Computed values

[r2SCAN] Co3Pt in No. 123: magnitude of m_s(Pt) with SOC = 0.33 μB, net spin moment with SOC = 6.16 μB per formula unit
[r2SCAN+rVV10] MnSb4 in No. 12: magnitude of m_s(Mn) with SOC = 3.82 μB
[r2SCAN] CeCm3N4 in No. 65: magnitude of m_s(Ce) with SOC = 0.43 μB, Cm spin moment magnitude (with SOC) = 6.29 μB
[r2SCAN] Fr2Gd4Cu4S9 in C2/m: magnitude of m_s(Gd) with SOC = 6.93 μB
[r2SCAN+U+rVV10] Cl2CuFeI2 in No. 1: magnitude of m_s(Fe) with SOC = 3.72 μB
[r2SCAN+U] neptunium trifluoride in No. 194: magnitude of m_s(Np) with SOC = 3.40 μB, net spin moment with SOC = 3.88 μB per formula unit
[r2SCAN] Fe2V3W in No. 65: magnitude of m_s(V) with SOC = 1.08 μB, magnitude of m_s(W) with SOC = 0.39 μB, net spin moment with SOC = 1.19 μB per formula unit
[r2SCAN+U] HfMoO6Ti in No. 102: magnitude of m_s(Mo) with SOC = 1.12 μB
[r2SCAN] MoO6PaSc in No. 163: magnitude of m_s(Mo) with SOC = 0.97 μB, net spin moment with SOC = 1.99 μB per formula unit
[r2SCAN] BaCoPuS3 in Cmcm: magnitude of m_s(Co) with SOC = 1.85 μB, magnitude of m_s(Pu) with SOC = 4.52 μB, net spin moment with SOC = 2.86 μB per formula unit
[r2SCAN+U] NaGaNpO5 in C2/c: magnitude of m_s(Np) with SOC = 0.97 μB
[r2SCAN] CeOSbZn in No. 129: magnitude of m_s(Ce) with SOC = 0.92 μB, net spin moment with SOC = 0.99 μB per formula unit
[r2SCAN] Fe2HfTa in No. 225: magnitude of m_s(Fe) with SOC = 1.43 μB
[r2SCAN+rVV10] C6H18O6OsP3S6 in No. 15: magnitude of m_s(Os) with SOC = 0.55 μB, net spin moment with SOC = 0.95 μB per formula unit
[r2SCAN+U] CoCuIrO6 in No. 159: magnitude of m_s(Cu) with SOC = 0.79 μB, magnitude of m_s(Ir) with SOC = 0.63 μB
[r2SCAN+rVV10] LiPuI3 in P21/m: magnitude of m_s(Pu) with SOC = 5.22 μB, net spin moment with SOC = 5.86 μB per formula unit
[r2SCAN+U] RbCu2SnF8 in P-1: magnitude of m_s(Cu) with SOC = 0.41 μB, net spin moment with SOC = 0.99 μB per formula unit
[r2SCAN+rVV10] AgCl6Cs2Hg in No. 139: magnitude of m_s(Ag) with SOC = 0.28 μB
[r2SCAN] Fe2Ni2Ir in C2/m: magnitude of m_s(Fe) with SOC = 3.12 μB, magnitude of m_s(Ni) with SOC = 0.79 μB, magnitude of m_s(Ir) with SOC = 0.71 μB, net spin moment with SOC = 8.19 μB per formula unit
[r2SCAN] BiRhIrO6 in P42nm: magnitude of m_s(Ir) with SOC = 0.39 μB
[r2SCAN+U] bismuth chromite in No. 167: magnitude of m_s(Cr) with SOC = 2.39 μB
[r2SCAN+rVV10] Cu2MnGeTe4 in I-42m: magnitude of m_s(Mn) with SOC = 4.31 μB
[r2SCAN] Ra6NpO8 in Fm-3m: magnitude of m_s(Np) with SOC = 1.90 μB, net spin moment with SOC = 2.67 μB per formula unit
[r2SCAN+U] Ce2Mn2O7Ra in No. 139: magnitude of m_s(Ce) with SOC = 0.79 μB, magnitude of m_s(Mn) with SOC = 3.61 μB, net spin moment with SOC = 9.98 μB per formula unit
[r2SCAN] LuPuSe2 in No. 166: magnitude of m_s(Pu) with SOC = 5.02 μB, net spin moment with SOC = 5.65 μB per formula unit
[r2SCAN] BaKNpO4 in No. 107: magnitude of m_s(Np) with SOC = 1.62 μB, net spin moment with SOC = 1.91 μB per formula unit
[r2SCAN] NiRhPtGe in Fmmm: magnitude of m_s(Ni) with SOC = 0.54 μB, magnitude of m_s(Rh) with SOC = 0.31 μB, net spin moment with SOC = 0.85 μB per formula unit
[r2SCAN+U] Tl2U3NpO12 in R-3m: magnitude of m_s(Np) with SOC = 2.45 μB, net spin moment with SOC = 2.85 μB per formula unit
[r2SCAN] CmSF in No. 129: Cm spin moment magnitude (with SOC) = 6.40 μB
[r2SCAN] CuF6HgLi2 in No. 14: magnitude of m_s(Cu) with SOC = 0.77 μB
[r2SCAN+U] CsF6MnPu in No. 149: magnitude of m_s(Mn) with SOC = 4.26 μB, magnitude of m_s(Pu) with SOC = 4.22 μB, net spin moment with SOC = 0.14 μB per formula unit
[r2SCAN] Mn5Rh6Sb in Immm: magnitude of m_s(Mn) with SOC = 3.89 μB, magnitude of m_s(Rh) with SOC = 0.51 μB, net spin moment with SOC = 22.49 μB per formula unit